compound; symmetry; case; method; remark; result
Cd4ZnS4Te; Imm2, No. 44; -; PET-OMat-S (machine-learned potential); -; bulk modulus 51 GPa
Hf2ZrSnO8; P-42m, No. 111; -; MACE-MPA-0 (machine-learned potential); -; cell volume per atom 11.4 Å³ per atom
NbS; P-3m1, No. 164; -; r2SCAN+rVV10; -; electronic density of states near the Fermi level (within about 0.4 eV) 0.599 states/eV per atom
FePd5; Cmmm, No. 65; (010) surface plane, d_slab = 22.9 Å; r²SCAN; -; "electronic density of states near the Fermi level (within about 0.2 eV) 0.714 states/eV per atom; spin polarization near EF -50.84 %; largest atomic spin magnetic moment 3.527 μ_B"
UCdO4; Cmmm, No. 65; -; DD-RSH-CAM; -; "computed largest Eg near the Fermi energy 5.270 eV; computed HOMO-LUMO energy gap ΔEHL 5.270 eV"
Sr2Pd; I4/mcm, No. 140; (101) surface plane, d_slab = 10.1 Å; TASK; -; electronic density of states near the Fermi level (within about 0.2 eV) 0.527 states/eV per atom
PtPd3; P-6m2, No. 187; -; HSE; -; electronic density of states near the Fermi level (within about 0.4 eV) 1.293 states/eV per atom
BaV3O8; P2_1/m, No. 11; -; r2SCAN+rVV10; -; largest atomic spin magnetic moment 0.701 μ_B
Hf2Zr2Al3; Cmmm; neutral Al vacancy, 28-atom cell, from the pure elements; PET-OMAD-S (machine-learned potential); -; ΔEf 2.65 eV
RbCaCl3; R3c, No. 161; (11-20) surface plane, d_slab = 3.8 Å; PET-OMat-S+D3(BJ) (machine-learned potential); -; surface energy γ 0.36 J/m^2
Ga4Al2N5As; P3m1; O substituting for N (site 5 of 5), 1 in 15; r²SCAN; -; electronic density of states near the Fermi level (within about 0.4 eV) 0.133 states/eV per atom
Ti4Nb3; I4/mmm; -; MACE-MPA-0 (machine-learned potential); doubtful: it relaxed to a cell whose proportions differ from the given one's by over 8%; bulk modulus 97 GPa
YScTa2O8; P2; -; GW (G0W0 from r2SCAN); -; median of the energy distribution of optical transitions 10.30 eV
BaLaMn2S5; P4/mmm, No. 123; neutral point defect V_La, simulation box of 36 atoms; GGA-PBEsol; not the ground state; "electronic density of states near the Fermi level (within about 0.4 eV) 0.355 states/eV per atom; spin polarization near EF 11.18 %; net magnetic moment of the simulation cell (spin only) 32.68 μ_B; largest atomic spin magnetic moment 3.518 μ_B"
BaPdSiGe2; I4mm, No. 107; point defect Sn_Ge, site fraction 1/10; MS-B86bl; doubtful: it includes the strain energy of another functional's geometry; substitutional energy 0.10 eV
Ag7InSn2; C2/m, No. 12; -; HSE; -; computed band gap 0.00 eV
Ge6SSe4Te; P1, No. 1; neutral point defect Se_Ge (site 6 of 6), simulation box of 24 atoms; vdW-DF2; -; computed HOMO-LUMO energy gap ΔEHL 0.000 eV
HfPt2; -; (101) slab, ~13 Å slab cut parallel to the {301} planes of the tetragonal parent structure; HISS+SOC; -; WF 4.74 eV
La2Pd3AlSi4; P-4m2; -; r²SCAN; -; "unit cell dimension a 4.227 Å; length of lattice vector c 10.34 Å"
KBaSb; F-43m, No. 216; -; r²SCAN; -; unit cell dimension a 8.247 Å
Hf6Zn5CoN2; Ima2, No. 46; intermediate pair configuration; r2SCAN+SOC; doubtful: it includes the strain energy of another functional's geometry; E(pair) − E(isolated defects) -0.096 eV
MnB2TiO6; R-3, No. 148; -; LDA; -; largest atomic spin magnetic moment 4.417 μ_B
TaMnGe; P-62m, No. 189; (10-10) surface plane, d_slab = 22.2 Å; HSE12s; -; computed band gap 0.00 eV
Ti2Si3Ge; C2; -; vdW-DF2; doubtful: it includes the strain energy of another functional's geometry; formation energy -0.07 eV atom⁻¹
CaIrPtSi2; P4/nmm, No. 129; neutral point defect V_Ca, simulation box of 30 atoms; r2SCAN+D3(BJ)+SOC; -; electronic density of states near the Fermi level (within about 0.4 eV) 0.365 states/eV per atom
Ca2TiO4; Fddd, No. 70; neutral point defect Ca_i, simulation box of 28 atoms; DD-RSH-CAM; -; "computed largest Eg near the Fermi energy 4.306 eV; computed HOMO-LUMO energy gap ΔEHL 2.568 eV"
TiNbCu; P4/nmm, No. 129; -; r²SCAN; -; bulk modulus 146 GPa
In3Ga2AsNSb3; P1, No. 1; -; GGA-PBEsol; -; cell volume per atom 26.1 Å³ per atom
Ti5MoMn6; -; (001) film, about 12 Å thick ({110} on the underlying cubic axes), with Zr for the outermost Ti; GGA-PBEsol; -; "electronic density of states near the Fermi level (within about 0.2 eV) 0.884 states/eV per atom; spin polarization near EF -29.51 %; largest atomic spin magnetic moment 1.649 μ_B"
ScIrCoIn; F-43m, No. 216; -; r²SCAN; -; "unit cell dimension a 6.312 Å; D_calc 10.85 g/cc; average nearest-neighbor distance 2.733 Å; min. internuclear distance 2.733 Å"
Ge2Bi2S2Te3; R3m, No. 160; point defect As_Te (next to 3 Ge), 8.33% As doping; r2SCAN+rVV10; -; "unit cell dimension a 4.095 Å; length of lattice vector c 51.70 Å; mean dopant–neighbour distance over the 3 closest atoms 2.559 Å; change in average atomic volume -1.665 %"
Sc3Pd2; R-3, No. 148; point defect W_Sc (10-fold site), site fraction 1/18; r2SCAN+SOC; -; substitutional energy 2.76 eV